Crystal	Symmetry	Case	Functional	Remark	Result
C11H11ClN2O4	P2_1	-	r²SCAN+rVV10 shifted to the HSE06 gap	-	long-wavelength index of refraction 1.72; ion-clamped dielectric constant 2.94; n(589 nm) 1.75; static electronic birefringence 0.188; birefringence at 589 nm 0.207; Abbe number (νd) 33
Sr4AsP2	I-42d	-	r²SCAN+rVV10	-	distance between the nearest strontium and phosphorus atoms 3.05 Å; distance between the nearest strontium and arsenic atoms 3.11 Å
Sc2CrNpO8	Cmmm	-	r²SCAN	-	effective hole mass parallel to a 12 m_0; effective mass of holes in the b direction 13 m_0; c-axis hole effective mass 20 m_0
Mg3Ru3Ga2B	P-62m	-	r²SCAN	-	CIE L* 75; CIE 1976 a* coordinate 1; CIELAB b* 4; chroma (C*ab) 4
Pt7Sn	Fm-3m	Sn-119 Moessbauer spectrometry	r²SCAN	-	Sn Mössbauer isomer shift with respect to CaSnO3 or SnO2 1.52 mm/s; quadrupole splitting ΔEQ of Sn 0.00 mm/s
RbKCa2Sb2	P4mm	-	r²SCAN+rVV10	-	distance between the nearest calcium and antimony atoms 3.14 Å; distance between the nearest potassium and antimony atoms 3.60 Å; distance between the nearest rubidium and antimony atoms 3.62 Å
LaCe2RhPd2Pb3	Amm2	-	r²SCAN	-	n(Ce 4f) per atom summed over filled states 1.2; occupied Ce 4f band center relative to the Fermi level -0.27 eV; n(Rh 4d) per atom summed over filled states 8.4; occupied Rh 4d band center relative to the Fermi level -2.16 eV; n(Pd 4d) per atom summed over filled states 9.2; occupied Pd 4d band center relative to the Fermi level -3.33 eV
BaLaO2Cl	P4mm	-	r²SCAN+rVV10	-	n(O 2p) per atom summed over filled states 5.0; occupied O 2p band center relative to the valence band maximum -0.80 eV; n(Cl 3p) per atom summed over filled states 5.6; occupied Cl 3p band center relative to the valence band maximum -2.72 eV
Y2RhP	Amm2	-	r²SCAN	-	solar-weighted absorptance of an optically thick sample 50 %; visible light transmittance of a 10 nm film 27 %; width of the energy range where the principal components of Re ε differ in sign 0.00 eV; average interband dielectric loss factor ε″ over the 800–2500 nm band 29
ScNi4Pd	F-43m	-	r²SCAN	-	volume 12.7 Å^3/atom
Hf4RhGa3	Pmm2	-	r²SCAN	-	⟨q_Bader⟩(Hf) 1.45 e; ⟨q_Bader⟩(Rh) -1.90 e; ⟨q_Bader⟩(Ga) -1.30 e
Y6HfS8	Fm-3m	-	r²SCAN	-	density of states at the Fermi energy including spin-orbit interaction 0.43 per eV per atom; E_coh (SOC) 5.81 eV/atom
Ca4ZnGa3	Pmm2	-	r²SCAN	-	distance between the nearest zinc and gallium atoms 2.61 Å; nearest-neighbour Ga–Ga distance 2.71 Å; distance between the nearest calcium and zinc atoms 3.09 Å; distance between the nearest calcium and gallium atoms 3.13 Å
Ca3In2Sn	Cmmm	-	r²SCAN	-	reflectance dip wavelength 480 nm; reflectance at the dip 50 %
FeIn2Te4	I-4	-	r²SCAN+rVV10	-	E_f -0.29 eV/atom
Hf2TiIn	P4/mmm	-	r²SCAN	metallic, and in good metals electrons carry most of the heat	K/G 1.96; longitudinal wave speed cL 4.00 km/s; shear wave velocity 2.20 km/s; Debye-averaged speed of sound 2.45 km/s; θD 267 K; lower limit of lattice thermal conductivity 0.62 W/m·K